Computed values

AgBaAs (P-6m2), (11-22) surface
functional: r2SCAN
ionization energy: 3.25 eV

PdRh₃Fe₄ (P4/mmm)
functional: r2SCAN
shear modulus: 55 GPa
Young's modulus: 152 GPa

ClF5 (I4), (120) surface
functional: r2SCAN
ionization energy: 9.59 eV

CsNiO2 (I-42d)
functional: r²SCAN+U
net magnetic moment: 0.00 μB/atom

BaCuO2 (P42/mmc)
functional: r²SCAN+U
density: 6.41 g/cm³
energy above competing phases: 29 meV/atom

Bi2O3 (P212121)
functional: r2SCAN
formation energy: -1.20 eV/atom
measured: Bi2O3 (P21/c): formation enthalpy = -573.9 kJ/mol, or -1.19 eV/atom

SrIn2WTe6 (P1)
functional: r2SCAN
volume: 36.0 Å³/atom

Pd₅V (P4/nmm), double counting: fixed, bands: pbesol, kelvin: 600
functional: PBEsol+DMFT at 600 K with a fixed double counting
magnetic ions' share of the states at the poorer edge of the gap by DMFT, taken as 0 if there is no gap or a wide band sets it: 0.00 %

PtHg (C2/m)
functional: r2SCAN
formation energy: -0.02 eV/atom
measured: PtHg (P4/mmm): formation enthalpy = -4.6 kcal/mol

Be₂W₂C₃ (P6₃/mmc)
functional: r2SCAN
density: 11.46 g/cm³
energy above competing phases: 11 meV/atom
cohesive energy: 6.84 eV/atom
states at Fermi level: 0.07 per eV per atom

Fe₃MnN₄ (I-42m)
functional: r2SCAN
volume: 10.9 Å³/atom

CuPd₂Co₂V₃ (P4/mmm), double counting: fixed, bands: pbesol, kelvin: 600
functional: PBEsol+DMFT at 600 K with a fixed double counting, paramagnetic
paramagnet's gap by DMFT: 0.0 eV
mass enhancement by DMFT: 1.36
electronic heat capacity coefficient γ by DMFT, per formula unit: 29.6 mJ/(mol K²)
paramagnet's largest lasting local moment along one axis by DMFT: 0.37 μB
largest instantaneous local moment along one axis by DMFT: 1.93 μB

Fe₂CdTe₄ (I-4)
functional: HSE06
volume: 32.5 Å³/atom

NiCaN₂ (Pm)
functional: r2SCAN
formation energy: -0.43 eV/atom

Co7H (R-3m), (0001) surface
functional: r2SCAN
surface energy: 1.13 J/m2

Sn₂Ru₄CoMn (P4/mmm)
functional: r2SCAN
volume: 14.9 Å³/atom

aluminium azide (R-3)
functional: r2SCAN
shear modulus: 5 GPa
Young's modulus: 13 GPa

Zn₃CdSi₄As₈ (P-4)
functional: HSE06
calculated band gap: 1.78 eV

InGe₃N₅ (Pna2₁)
functional: r2SCAN
density: 5.58 g/cm³
energy above competing phases: 32 meV/atom
cohesive energy: 4.34 eV/atom

Bi₄Ni₃Hf₃ (I-43d)
functional: HSE06
calculated least direct gap: 1.00 eV
calculated band gap with spin-orbit coupling: 0.66 eV

Ni2In2O5 (P-3m1)
functional: r²SCAN+U
net magnetic moment: 0.00 μB/atom

Bi₃CoCa₈N₃ (P4/mmm)
functional: r²SCAN+rVV10
calculated band gap: 0.00 eV

Co2Be (I4/mmm)
functional: PBEsol+DMFT at 600 K with a fixed double counting, paramagnetic
paramagnet's gap by DMFT: 0.0 eV
mass enhancement by DMFT: 1.86
electronic heat capacity coefficient γ by DMFT, per formula unit: 34.2 mJ/(mol K²)
largest instantaneous local moment along one axis by DMFT: 1.46 μB
paramagnet's largest lasting local moment along one axis by DMFT: 0.52 μB

hexagonal niobium diboride
functional: r2SCAN
shear modulus: 212 GPa
Young's modulus: 514 GPa
measured: Young's modulus = 630 GPa

Ga₂YLaO₆ (I-4)
functional: r2SCAN
calculated band gap: 4.00 eV

Be₂Co₄Mo₃W₃C₂ (F-43m)
functional: PBEsol
formation energy: -0.18 eV/atom

Ta₂BaSe₂S₂ (Pmm2)
functional: HSE06 with spin-orbit coupling
calculated band gap: 0.83 eV

GaSc₂N₃ (P6₃/mmc)
functional: r2SCAN
volume: 12.6 Å³/atom

Ga₃Cu₅Cr₂ (P2₁/m)
functional: r2SCAN
density: 8.08 g/cm³
energy above competing phases: 22 meV/atom
cohesive energy: 3.58 eV/atom
states at Fermi level: 0.31 per eV per atom

AlN₂O₆F (Cmcm)
functional: r²SCAN+rVV10
formation energy: -1.24 eV/atom

CuCeSe₂ (P2₁/c), (1 1 1) surface
functional: r2SCAN
surface energy: 0.50 J/m2

Fe₅NaO₈ (P-3c1)
functional: r²SCAN+U
formation energy: -1.70 eV/atom